DFT results

[DFT (PBEsol)] rock-salt TiN(110), 10.5 Å thick film: DOS within ~0.2 eV of E_F = 0.463 states/eV per atom